orthorhombic Ti3NbMn4 (space group #47), substitutional tantalum impurity at the titanium site (Ta_{Ti}) (14-fold site), 1 of 12 replaced
functional: r²SCAN+SOC
substitution energy: -0.25 eV

(100)-oriented orthorhombic thallium(III) fluoride surface (space group #62), 8.8 Å slab
functional: HLE17
electron affinity χ: 8.65 eV

trigonal Ag3Cu2Al3 (space group #156)
functional: PBEsol
DOS within ~0.4 eV of EF: 0.309 states/eV per atom

NiAu5 (space group C2/m)
functional: PBEsol
incompressibility: 180 GPa

orthorhombic Mg3HgSe4 (space group #31), substitutional bismuth impurity at the mercury site (Bi_{Hg}), 1 of 4 replaced
functional: r2SCAN
total magnetic moment per cell: 1 Bohr magnetons
maximum spin magnetic moment on a single atom: 0.331 Bohr magnetons

(110)-oriented tetragonal TiIr2In surface (space group #123), 10.5 Å slab
functional: MACE-MPA-0 (machine-learned potential)
E_surf: 1.51 J m⁻²

monoclinic SrSnGeO5 (space group #15)
functional: PBEsol
cell parameter a: 6.912 Å
b lattice parameter: 9.323 Å
lattice constant c: 7.313 Å

Ca2TiSiSe2O12 (space group C2)
functional: PBEsol
formation energy per atom: -2.06 eV per atom

cubic MgTiIrGa (space group #216)
functional: PBEsol
lowest q = 0 optical phonon frequency ν_opt (minus sign if imaginary): 155.8 cm⁻¹

(100)-oriented orthorhombic RuIr5 surface (space group #65), 7.6 Å slab
functional: PBEsol
DOS within ~0.2 eV of EF: 1.372 states/eV per atom

NbMoN (space group P4/nmm), (100) surface, 12.3 Å film
functional: r2SCAN
DOS within ~0.2 eV of EF: 0.477 states/eV per atom

tetragonal BaSrMgS2I2 (space group #107)
functional: N12
εs: 14.7

cubic CoPt3 (space group #221), substitutional gold impurity at the platinum site (Au_{Pt}), 1 of 24 replaced
functional: rVV10
remark: doubtful
total magnetic moment per cell: 21.94 Bohr magnetons

tetragonal Pd5Ni (space group #123)
functional: PET-OMat-S (machine-learned potential)
incompressibility: 164 GPa

K4Cu2SbBi (space group Amm2), Hg substituting for Cu, 1 in 8
functional: HSE06
computed largest energy gap near the Fermi level: 0.782 eV
computed ε(lowest unoccupied) − ε(highest occupied): 0.000 eV

rhombohedral Hf3Ta3Zr2V (space group #146)
functional: r2SCAN
mean atomic volume: 19.9 Å³/atom

(001)-oriented monoclinic Sc2W2C3 surface (space group #12), 15.5 Å slab
functional: PBEsol
E_surf: 2.43 J m⁻²

(010)-oriented monoclinic In3GaN2As2 surface (space group #8), 5.7 Å slab
functional: PBEsol
ionization potential: 5.10 eV

monoclinic AuNi3In (space group #12)
functional: SevenNet-0 (machine-learned potential)
mean atomic volume: 14.2 Å³/atom

Ca2RuIr3Si4 (space group P-4m2), neutral Ru interstitial, 40-atom cell, from the pure elements
functional: r²SCAN+SOC
remark: doubtful: it includes the strain energy of another functional's geometry
E_form: 3.03 eV

monoclinic Tl2ZrCl4Br2 (space group #12)
functional: WC
computed minimum direct band gap: 3.078 eV

HfTa2Al2, (100)-oriented film, about 11 Å thick, orientation given in the ordered crystal's axes, with magnesium in place of the outermost aluminum
functional: mBEEF
WF: 3.88 eV

(001)-oriented cubic MoAl surface (space group #227), 7.7 Å slab
functional: PBEsol
DOS within ~0.2 eV of EF: 0.806 states/eV per atom

copper molybdate-III, substitutional aluminum impurity at the copper site (Al_{Cu}), 1 of 4 replaced
functional: PBEsol
remark: not the ground state
DOS within ~0.4 eV of EF: 0.254 states/eV per atom
spin polarisation near the Fermi level: -56.84 %
total magnetic moment per cell: 2 Bohr magnetons
maximum spin magnetic moment on a single atom: 0.459 Bohr magnetons

(11-20)-oriented hexagonal SrRhAs surface (space group #194), 6.2 Å slab
functional: HSE06
WF: 3.19 eV

trigonal Li2TeCl6 (space group #162), ultrathin sheet, 1L
functional: r²SCAN+D3(BJ)
computed VBM–CBM gap: 3.28 eV

thortveitite-type indium disilicate, substitutional selenium impurity at the indium site (Se_{In}), 1 of 6 replaced
functional: r2SCAN
substitution energy: 5.85 eV

(001)-oriented theta-CuGa2 surface, 11.5 Å slab
functional: r2SCAN
E_surf: 1.10 J m⁻²

V2W4CN5 (space group P3m1), S substituting for N (site 5 of 5), 20% S
functional: r2SCAN
DOS within ~0.4 eV of EF: 0.347 states/eV per atom

YPdAs (space group P63mc), (11-20) surface, 8.6 Å film
functional: r2SCAN
mean nearest-neighbour distance: 2.598 Å
z_max − z_min of the slab's atomic positions: 6.722 Å
smallest interatomic separation: 2.422 Å

monoclinic Zr5NbB5 (space group #12)
functional: r2SCAN
formation energy per atom: -0.51 eV per atom

Mg2LaPt2 (space group I4/mmm), (100) surface, 8.1 Å film
functional: LDA
WF: 3.73 eV